{"formula": "the coincidence interface of Mo(110) with N-terminated WC-type TaN(0001)", "case": "matched at 15:14 surface cells, rotated by 0.4°, TaN strained by 1.4% and -0.7%", "xc": "PBEsol", "remark": "not checked against measurements; an idealized interface", "work of separation on the Mo side of the interface, with the Mo interfacial layer left behind [J/m2]": 6.15}
{"formula": "stack of MoSe2, WSe2 and WSe2 (bottom to top) in AbA BcB CaC stacking", "case": "sites lettered from the bottom, anions in capitals, strained to a common lattice", "xc": "r2SCAN+rVV10", "remark": "not checked against measurements", "lattice parameter [Å]": 3.303, "in-plane biaxial strain of the MoSe2 layer [%]": 0.02, "in-plane biaxial strain of the WSe2 layer [%]": -0.01, "per-interface interlayer cohesive energy [meV/Å^2]": 21.56, "potential step (top vacuum minus bottom vacuum) [mV]": -60.2, "perpendicular 2D polarization P_⊥ (positive from bottom to top) [pC/m]": -0.533}
{"formula": "α-cristobalite SiO2(101) surface with 4.9 Cl atoms per nm²", "case": "recoil ejection of Cl from the surface, kick along the outward normal to the Cl atom, which has 1 Cl-Si bond to the surface and is outermost, 1.63 nm² cell at 0 K, one trajectory after a recoil of 5.918 eV", "xc": "r2SCAN molecular dynamics", "potential energy change ΔV at 9.56 fs along the trajectory [eV]": 1.21, "potential energy change ΔV at 21.3 fs along the trajectory [eV]": 2.79, "potential energy change ΔV at 36.59 fs along the trajectory [eV]": 4.02, "potential energy change ΔV at 54.59 fs along the trajectory [eV]": 4.73, "potential energy change ΔV at 84.59 fs along the trajectory [eV]": 5.29}
{"formula": "rearranged hydroxyl-terminated (OH) hexagonal La2O3(0001) slab in which Cl atoms replace 5.0 OH groups per nm²", "case": "1.20 nm² cell", "xc": "RPBE//r2SCAN+rVV10", "remark": "a rebuilt layer, which a real surface needn't reach", "change in vacuum level on surface modification, aligned to the potential in the slab interior [eV]": 2.10}